Simulation summary

Calculations on PbB2O3F2 (space group Pmn21) with r2SCAN+rVV10 yield a formation energy of -2.60 eV per atom.
Calculations on PrIrCuGe2 (space group P4/nmm) with GGA-PBE yield a formation energy of -0.63 eV per atom.
Calculations on rhombohedral RbSc(CO₃)₂ (space group #166) with r2SCAN+rVV10 yield a formation energy of -2.30 eV per atom.
Calculations on orthorhombic ordered Cs₀.₂₅Li₀.₇₅Cl (space group #63) with r²SCAN yield a formation energy of -2.11 eV per atom.
Calculations on triclinic molybdenum oxytetrachloride (MoOCl₄) (space group #2) with r2SCAN+D4 yield a formation energy of -1.30 eV per atom. In experiments on MoOCl4 (phase not stated), the formation enthalpy is -153 kcal/mol (298 K).
Calculations on cubic perovskite SrIrO₃ with r²SCAN yield a formation energy of -1.70 eV per atom.
With r²SCAN, we obtain for monoclinic BaCo₄O₈ (space group #12) a formation energy of -1.56 eV per atom.
Calculations on orthorhombic RbNi₃Te₃ (space group #69) with r2SCAN+rVV10 yield a formation energy of -0.38 eV per atom.
With r2SCAN+rVV10, we obtain for rhombohedral Pd₃Te₄ (space group #166) a formation energy of -0.31 eV per atom.
With r²SCAN, we obtain for trigonal Ta₃Mn₃C (space group #162) a formation energy of -0.09 eV per atom.
Calculations on cubic FeBe₅ (space group #216) with GGA-PBE yield a formation energy of -0.09 eV per atom.
Calculations on Sr2MnIF5 (space group Immm) with HSE06 yield a formation energy of -3.30 eV per atom.
With r²SCAN, we obtain for rhombohedral Pb₂CdWO₆ (space group #146) a formation energy of -1.74 eV per atom.
With HSE06, we obtain for CsAcMo2O8 (space group P-3m1) a formation energy of -2.40 eV per atom.
With r2SCAN+U, we obtain for triclinic Fe₂O₃(OH) (space group #1) a formation energy of -1.32 eV per atom.
With r2SCAN+U, we obtain for triclinic NaCuMn₂F₈ (space group #2) a formation energy of -2.66 eV per atom.
Calculations on orthorhombic NaMn₂ScO₆ (space group #59) with r²SCAN yield a formation energy of -2.43 eV per atom.
Calculations on hexagonal Y₂Pt₃Si (space group #191) with r²SCAN yield a formation energy of -1.22 eV per atom.
Calculations on cubic potassium hexafluororhenate(IV) (K₂ReF₆) (space group #225) with r²SCAN yield a formation energy of -2.73 eV per atom.
Calculations on LaVN2 (space group P4/nmm) with GGA-PBE yield a formation energy of -1.12 eV per atom.
Calculations on Ca2CuZn2Sb3 (space group P63mc) with HSE06 yield a formation energy of -0.57 eV per atom.
Calculations on orthorhombic ScMnIn (space group #74) with r²SCAN yield a formation energy of -0.28 eV per atom.
With r²SCAN, we obtain for orthorhombic Zn₃Sn₂ON₄ (space group #36) a formation energy of -0.36 eV per atom.
With r²SCAN, we obtain for AgGaSiTe4 (space group Pc) a formation energy of -0.23 eV per atom.